With GAM, we obtain for PtRu₈ in I4/mmm, No. 139 a calculated band gap of 0.00 eV.